DFT results

The (11-20) surface of Hf2ZrNbN4 (R-3m) (6.3 Å film) was studied in r²SCAN, where its surface energy γ equals 2.7 J/m². Within HSE06, the (010) surface of Y3Ni2Si2 (#71) (8.1 Å slab) is found to have a WF of 3.2 eV. InSbO3 (#160) was studied in LDA (remark: doubtful: it includes the strain energy of another functional's geometry), where its formation enthalpy equals -1.7 eV atom⁻¹. The (110) surface of LiMgPtSb (#216) (9.1 Å slab) was studied in HSE06, where its calculated bandgap equals 0.0 eV. The V_In⁰ defect (next to 4 As) in In3Ga2As3Sb2 (#119) (30-atom simulation cell, with respect to the elemental phases) was studied in HSE06 (remark: doubtful: it includes the strain energy of another functional's geometry), where its E_f equals 4.0 eV. The (100) surface of orthorhombic PbCl2 (7.7 Å slab) was studied in TPSS, where its ionization potential equals 6.6 eV. The (010) surface of Y3RhNi (#11) (7.9 Å slab) was studied in vdW-DF3-opt2 (remark: doubtful: it includes the strain energy of another functional's geometry), where its surface energy γ equals 1.3 J/m². Within PBEsol, MoCoGa (I4mm) is found to have a bulk modulus of 221 GPa. The (010) surface of NbCoGe (Pnma) (7.4 Å film) was studied in r2SCAN+rVV10, where its DOS within ~0.2 eV of E_F equals 0.954 states/eV per atom. The Mg_Sc defect (next to 2 As, 3 P and 1 Sb) in Sc6P3As2Sb (#2) (sublattice concentration 1/18) was studied in PBEsol, where its DOS within ~0.4 eV of E_F equals 0.223 states/eV per atom. Within CHGNet 0.3.0 (machine-learned potential), Fe3Al2 (Fdd2) is found to have a cell volume per atom of 12 Å³/atom. NbMo3W2CN5 (Pm) was studied in LDA (remark: doubtful: it includes the strain energy of another functional's geometry), where its energy of mixing ΔE_mix (reference states: NbW5CN5 and NbMo5CN5, both in space group Pm) equals -10.07 meV per atom. Within HSE06, the (101) surface of V8Mo (#139) (8.5 Å slab) is found to have a DOS within ~0.2 eV of E_F of 0.943 states/eV per atom. Within PBEsol, a neutral Al vacancy in HfPd8Al2 (Immm) (33-atom cell) is found to have a DOS within ~0.4 eV of E_F of 0.403 states/eV per atom. Within PBEsol, TiCo5 (Cmmm) is found to have a bulk modulus of 222 GPa. Within PBEsol, a (11-20) thin film of CuO2Br (approximately 9 Å thick, indexed in the unit cell of the ordered structure) is found to have a lattice parameter along the a axis of 5.453 Å, a length of lattice vector b of 6.117 Å, a mean nearest-neighbour distance of 1.942 Å and a thickness t measured between outermost atomic centres of 7.968 Å. Fe4Co3PtNi2 (#99) was studied in r²SCAN, where its magnetization M equals 1.9 μB/atom. CaV2O5 (#59) was studied in PBEsol (remark: not the ground state), where its largest on-site spin moment equals 0.740 μ_B. The Mg_Zn defect (site 1 of 3) in Cd3HgZn3Te7 (#160) (sublattice concentration 1/9) was studied in r²SCAN, where its lattice parameter along the a axis equals 4.511 Å, its c-axis lattice parameter equals 77.70 Å, its ⟨d_NN⟩ (dopant site, 4-fold coordination) equals 2.816 Å and its relative change in volume per atom equals 0.792 %. Within PBE0, Bi substituting for Te (next to 4 Cd) in Cd4HgZnTe6 (R3) (1 in 12) is found to have a calculated E_LUMO − E_HOMO of 0.000 eV. The (11-20) surface of Sc5C (R-3m) (8.1 Å film) was studied in r2SCAN+D3(BJ), where its WF equals 3.1 eV. The (110) surface of La5Ag4Al (P4/mmm) (10.6 Å film) was studied in r²SCAN, where its calculated bandgap equals 0.0 eV. Within PBEsol+D3(BJ), CaAg2GeS2Se2 (#5) is found to have an electron effective mass of 0.23 m_e. Within HSE06, a neutral Cl vacancy (4-fold site) in Sc4BBrCl4 (C2/m) (30-atom cell) is found to have a DOS within ~0.4 eV of E_F of 0.312 states/eV per atom.